First-principles data

| crystal | symmetry | functional | remark | energy relative to the composition-weighted average of Sr<sub>2</sub>Ca<sub>3</sub>Ir<sub>2</sub> and Sr<sub>2</sub>Ca<sub>3</sub>Pd<sub>2</sub> in their C2/m forms [meV atom⁻¹] |
|---|---|---|---|---|
| Sr4Ca6PdIr3 | P1 | DFT (LDA) | doubtful: it includes the strain energy of another functional's geometry | -8.669 |